DFT results

When Na4CdO3 [Imm2] (temperature: 300, carriers: electrons, doping: 19) is calculated with r2SCAN's bands with HSE06's correction to the gap (with spin-orbit coupling), the calculated electronic band gap E_g with SOC included is 2.62 eV.

When KSnGeH [P3m1] (temperature: 300, bands: hse06, carriers: electrons, doping: 19) is calculated with derived from HSE06 and from r2SCAN's bands fitted to HSE06's (with spin-orbit coupling), the calculated electronic band gap E_g with SOC included is 0.85 eV.

When Li11Ta3O9F4 [Cm] (gap: HSE06, wavelength: 589, thickness: 500) is calculated with HSE06 (with r2SCAN's spin-orbit coupling added), the calculated electronic band gap E_g with SOC included is 2.87 eV and the calculated E_g^dir − E_g (with SOC) is 0.00 eV.

When MgNb2W2O12 [R3] is calculated with DFT-HSE06, the calculated electronic band gap E_g with SOC included is 3.80 eV.